Computed values

[r²SCAN+rVV10] Sn2TiS3Se3 [P3m1], neutral selenium antisite on the sulfur site (SeS) (site 2 of 3), 36 atoms per supercell, pure elements as reference (remark: doubtful: it includes the strain energy of another functional's geometry): formation energy E_f = 0.3 eV
[DFT (PBEsol)] Mn2BiSbO6 [R3], neutral manganese vacancy (VMn) (site 1 of 2), 30 atoms per supercell, pure elements as reference (remark: doubtful): formation energy E_f = 2.4 eV
[SevenNet-0 (machine-learned potential)] AlInMgO4 [R3m], neutral oxygen vacancy (VO) (next to 3 In and 1 Mg), 28 atoms per supercell, pure elements as reference: formation energy E_f = 5.1 eV
[DFT (PBEsol)] Al6NbTi [Cmmm], neutral titanium vacancy (VTi), 32 atoms per supercell, pure elements as reference: formation energy E_f = 2.5 eV
[DFT-LDA] Mg6As2BiSb [C2], neutral As vacancy (site 1 of 2), 30-atom cell, from the pure elements (remark: doubtful: it includes the strain energy of another functional's geometry): formation energy E_f = 3.2 eV
[DFT (PBEsol)] PdNb2S3Se3, neutral Se vacancy (site 1 of 3) in a sheet, 27-atom cell, from the pure elements: formation energy E_f = 2.2 eV
[SevenNet-0 (machine-learned potential)] GeSi5N8 [Pm], neutral N vacancy (site 8 of 8), 28-atom cell, from the pure elements: formation energy E_f = 5.5 eV
[PET-OMat-S (machine-learned potential)] ordered In0.375Ga0.25Al0.375N [P3m1], neutral aluminum antisite on the gallium site (AlGa) (site 2 of 2), 48 atoms per supercell, pure elements as reference: formation energy E_f = -1.8 eV